DFT results

We ran r²SCAN shifted to the HSE06 gap on AgLuSrS₃ (C2/m, No. 12) and found that its refractive index extrapolated to infinite wavelength is 2.42, its high-frequency dielectric constant ε∞ is 5.85, its refractive index n (λ = 589 nm) is 2.57, its long-wavelength refractive-index anisotropy is 0.031, its Δn at 589 nm is 0.068 and its photon energy at which the direct absorption coefficient reaches 1 μm⁻¹ is 2.69 eV. We ran r²SCAN+rVV10 shifted to the HSE06 gap on AlRb₂CsSb₂ (Ibam, No. 72) and found that its refractive index extrapolated to infinite wavelength is 2.64, its high-frequency dielectric constant ε∞ is 6.95, its refractive index n (λ = 589 nm) is 2.90, its long-wavelength refractive-index anisotropy is 0.162, its Δn at 589 nm is 0.561 and its photon energy at which the direct absorption coefficient reaches 1 μm⁻¹ is 1.47 eV. We ran r²SCAN+rVV10 shifted to the HSE06 gap on NpYLiS₄ (Imma, No. 74) and found that its refractive index extrapolated to infinite wavelength is 2.24, its high-frequency dielectric constant ε∞ is 5.01, its refractive index n (λ = 589 nm) is 2.35, its long-wavelength refractive-index anisotropy is 0.095, its Δn at 589 nm is 0.131 and its photon energy at which the direct absorption coefficient reaches 1 μm⁻¹ is 2.92 eV. When PbCoS₂O₈ (C2/m, No. 12) is calculated with r²SCAN+U shifted to the HSE06 gap, the refractive index extrapolated to infinite wavelength is 1.75, the high-frequency dielectric constant ε∞ is 3.06, the refractive index n (λ = 589 nm) is 1.77, the long-wavelength refractive-index anisotropy is 0.041, the Δn at 589 nm is 0.043 and the Abbe's number is 50. We ran r²SCAN+rVV10 shifted to the HSE06 gap on TiAgRbBr₆ (P312, No. 149) and found that its refractive index extrapolated to infinite wavelength is 2.04, its high-frequency dielectric constant ε∞ is 4.15, its refractive index n (λ = 589 nm) is 2.71, its long-wavelength refractive-index anisotropy is 0.121, its Δn at 589 nm is 0.762 and its photon energy at which the direct absorption coefficient reaches 1 μm⁻¹ is 2.08 eV. When Au₂Cs₂Se₃ (C2/c, No. 15) is calculated with r²SCAN+rVV10 shifted to the HSE06 gap, the refractive index extrapolated to infinite wavelength is 2.39, the high-frequency dielectric constant ε∞ is 5.73, the refractive index n (λ = 589 nm) is 2.68, the long-wavelength refractive-index anisotropy is 0.225, the Δn at 589 nm is 0.396 and the photon energy at which the direct absorption coefficient reaches 1 μm⁻¹ is 2.40 eV. When C11H8Cl2N2OZn (C2/c) is calculated with r²SCAN+rVV10 shifted to the HSE06 gap, the refractive index extrapolated to infinite wavelength is 1.77, the high-frequency dielectric constant ε∞ is 3.13, the refractive index n (λ = 589 nm) is 1.81, the long-wavelength refractive-index anisotropy is 0.243, the Δn at 589 nm is 0.266 and the Abbe's number is 26. We ran r²SCAN+rVV10 shifted to the HSE06 gap on BaSCl (Immm, No. 71) and found that its refractive index extrapolated to infinite wavelength is 1.87, its high-frequency dielectric constant ε∞ is 3.49, its refractive index n (λ = 589 nm) is 1.91, its long-wavelength refractive-index anisotropy is 0.065, its Δn at 589 nm is 0.068 and its Abbe's number is 29. We ran r²SCAN shifted to the HSE06 gap on KLa2OsO6 (P21/c) and found that its refractive index extrapolated to infinite wavelength is 2.10, its high-frequency dielectric constant ε∞ is 4.40, its refractive index n (λ = 589 nm) is 2.17, its long-wavelength refractive-index anisotropy is 0.073, its Δn at 589 nm is 0.097 and its Abbe's number is 16. We ran r²SCAN+rVV10 shifted to the HSE06 gap on HgTlIF₂ (P2₁/m, No. 11) and found that its refractive index extrapolated to infinite wavelength is 2.15, its high-frequency dielectric constant ε∞ is 4.61, its refractive index n (λ = 589 nm) is 2.30, its long-wavelength refractive-index anisotropy is 0.272, its Δn at 589 nm is 0.359 and its photon energy at which the direct absorption coefficient reaches 1 μm⁻¹ is 2.61 eV. When Pr₄Na₂O₂Cl₉ (P2₁/m, No. 11) is calculated with r²SCAN shifted to the HSE06 gap, the refractive index extrapolated to infinite wavelength is 1.95, the high-frequency dielectric constant ε∞ is 3.81, the refractive index n (λ = 589 nm) is 2.08, the long-wavelength refractive-index anisotropy is 0.206, the Δn at 589 nm is 0.705 and the photon energy at which the direct absorption coefficient reaches 1 μm⁻¹ is 1.33 eV. When NbCs₂SeBr₅ (I4mm, No. 107) is calculated with r²SCAN+rVV10 shifted to the HSE06 gap, the refractive index extrapolated to infinite wavelength is 2.12, the high-frequency dielectric constant ε∞ is 4.50, the refractive index n (λ = 589 nm) is 2.30, the long-wavelength refractive-index anisotropy is 0.187, the Δn at 589 nm is 0.274 and the photon energy at which the direct absorption coefficient reaches 1 μm⁻¹ is 2.73 eV. We ran r²SCAN+rVV10 shifted to the HSE06 gap on ordered AuSe₀.₅S₀.₅ (Cm, No. 8) and found that its refractive index extrapolated to infinite wavelength is 3.47, its high-frequency dielectric constant ε∞ is 12.0, its refractive index n (λ = 589 nm) is 4.96, its long-wavelength refractive-index anisotropy is 1.089, its Δn at 589 nm is 3.014 and its photon energy at which the direct absorption coefficient reaches 1 μm⁻¹ is 1.63 eV. When AsCl₃ (P2₁2₁2₁, No. 19) is calculated with r²SCAN+rVV10 shifted to the HSE06 gap, the refractive index extrapolated to infinite wavelength is 1.89, the high-frequency dielectric constant ε∞ is 3.59, the refractive index n (λ = 589 nm) is 1.94, the long-wavelength refractive-index anisotropy is 0.137, the Δn at 589 nm is 0.152 and the Abbe's number is 27. When WO₂F₂ (Pmc2₁, No. 26) is calculated with r²SCAN+rVV10 shifted to the HSE06 gap, the refractive index extrapolated to infinite wavelength is 1.70, the high-frequency dielectric constant ε∞ is 2.88, the refractive index n (λ = 589 nm) is 1.73, the long-wavelength refractive-index anisotropy is 0.176, the Δn at 589 nm is 0.199 and the Abbe's number is 27. When C₅H₈N₂O₂ (Pnma, No. 62) is calculated with r²SCAN+rVV10 shifted to the HSE06 gap, the refractive index extrapolated to infinite wavelength is 1.72, the high-frequency dielectric constant ε∞ is 2.95, the refractive index n (λ = 589 nm) is 1.76, the long-wavelength refractive-index anisotropy is 0.375, the Δn at 589 nm is 0.411 and the Abbe's number is 21.